First-principles data

DD-r2SCAN + one-dimensional multiphonon theory with HSE06 coupling gives Pt on Zr's site in monoclinic ZrO2 (space group P21/c) (net spin 1 μB at charge +1 and 0 μB at charge 0) (remark: the host also self-traps holes; from an extrapolated curve; near or past the s-wave limit, so it only shows fast capture; such values missed their lab check badly, and real capture can be far faster) a σp (direct multiphonon, 300 K, q = 0) of 1.2e-14 cm².
HISS + one-dimensional multiphonon theory with HSE06 coupling gives Co_{Si} in β-SiC (spin state with total moment 0 μB for defect charge +1 and 1 μB for defect charge 0) (remark: such values missed their lab check badly, and real capture can be far faster) a σp (direct multiphonon, 300 K, q = 0) of 4.5e-18 cm².
HSE06 + one-dimensional multiphonon theory predicts that P_{Al} in 2H-AlN (spin state with total moment 0 μB for defect charge +2 and 1 μB for defect charge +1) (remark: one charge is never the lowest (negative U); from an extrapolated curve; near or past the s-wave limit, so it only shows fast capture; such values missed their lab check badly, and real capture can be far faster) has a direct nonradiative multiphonon electron capture cross section at T = 300 K, initial charge state +2 of 1.2e-13 cm², a direct nonradiative multiphonon electron capture cross section at T = 150 K, initial charge state +2 of 1.8e-13 cm², a direct nonradiative multiphonon electron capture cross section at T = 450 K, initial charge state +2 of 1.1e-13 cm², an electron capture coefficient Cn at 300 K by direct multiphonon capture, initial charge state +2 of 2.5e-06 cm³/s and an Ea of the electron capture cross section around 300 K, defect initially in charge state +2 of -0.01 eV.
HISS + one-dimensional multiphonon theory with HSE06 coupling predicts that the Au_{Si}-N_{Si} associate in diamond cubic Si (spin state with total moment 2 μB for defect charge 0 and 1 μB for defect charge -1) (remark: the spin is unsure; from an extrapolated curve; such values missed their lab check badly, and real capture can be far faster) has a direct nonradiative multiphonon electron capture cross section at T = 300 K, initial charge state 0 of 1.8e-19 cm².